Calculated properties

DFT-r2SCAN run on Hf2S (P63/mmc), (10-11) surface, 8.4 Å film finished: γ_surf = 2.02 J m⁻²
mBJ run on half-Heusler RhSbTh, tellurium on the antimony site (TeSb), sublattice concentration 1/8 finished: theoretical largest gap near EF = 0.717 eV, theoretical energy gap between occupied and unoccupied states = 0.000 eV
mBEEF run on B20 NiSi (P213), indium on the nickel site (InNi), sublattice concentration 1/16 (remark: doubtful: it includes the strain energy of another functional's geometry) finished: substitutional energy = 5.18 eV
DFT-PBEsol run on NbS (P-3m1), Co substituting for Nb, 1 in 18 finished: substitutional energy = 1.47 eV